DFT results

Rh3Ga5 in P-1, Cd substituting for Ga (site 3 of 5), 1 in 20 / MACE-MPA-0 (machine-learned potential) / ΔE_sub: 1.09 eV
A15 Mo3Ge, Sr_{Mo}, 1 in 24 / GGA-PBEsol / ΔE_sub: 4.02 eV
Cu5Sn in F-43m, Zn_{Sn}, 1 in 4 / HSE / ΔE_sub: 0.29 eV
Fe2TiO5 in C2/c, Ni_{Fe}, 1 in 8 / N12 (remark: doubtful: it includes the strain energy of another functional's geometry) / ΔE_sub: 1.21 eV